Computed values

[rev-vdW-DF2] α-cristobalite SiO2(101) surface with 4.9 NH2/nm², band of the C-H stretch of CH3 bonded to N (the lower in wavenumber of 2 such; one mode per cell) at the reacting site after the step N-H* + Hf(NEtMe)4 → N-Hf(NEtMe)3* + HNEtMe, 1.6 nm² cell (remark: such values missed their lab check in r2SCAN+rVV10; one of several forms of this termination; the product may have lower forms): harmonic wavenumber = 2834 cm-1
[r2SCAN+rVV10] bare Si(001) slab with the (2×1) reconstruction, gain peak (mostly the antisymmetric deformation of CH3 bonded to Si) in the infrared difference spectrum (after less before, reacting groups only, field normal to the surface, 20 cm-1 line width) of the step SiH3CH3(g) → SiH2CH3* + H* (at the two atoms of one dimer (bare Si and bare Ge)), 2.4 nm² cell (remark: the product may have lower forms): harmonic wavenumber = 1440 cm-1